Calculated properties

NiTi2Te4 (space group P-3m1) | r²SCAN+rVV10 | ΔE_f -0.65 eV/atom
BaSr2Tc3O9 (space group No. 74) | hybrid DFT (HSE06) | max. atomic moment 1.59 Bohr magnetons | net magnetization 0.00 T | energy gain of the FM state over the most stable alternative spin configuration -339 meV per magnetic atom